[r²SCAN] SbAl3BAs5 in R3m: mean density of states in a window of roughly ±0.2 eV centred on EF = 0.310 states/eV per atom
[LDA] CdPtAgAu5 in Immm: mean density of states in a window of roughly ±0.4 eV centred on EF = 0.336 states/eV per atom